Calculated properties

A Cl atom (bonded to Al; accepting an H bond from O; one of 2 alike) of intact adsorbed AlCl3 on SiO2(101) (α-cristobalite, single SiOH: 4.9 nm⁻²) (coverage = 0.61/nm2) was studied in PBEsol ΔSCF on r²SCAN+rVV10 geometries (remark: its lab check passed, but had no case like this), where its core-level Cl 2p3/2 binding energy (from the vacuum level of the adsorbate-free surface, calibrated to one measured line) equals 205.02 eV.